Computed values

compound & system & functional & remark & reaction energy per H2O taken up by the bare film (negative if exothermic) [eV] \\
\hline
freestanding (110)-oriented tetragonal ZrO2 (P42/nmc) thin film with a thickness of 6 cation layers & indexed on a 3.6 × 3.6 × 5.2 Å cell, with 4 H2O taken up on each face per 26 Å² cell & r2SCAN+rVV10 & this method missed its lab check; the bare film is only metastable & -1.355 \\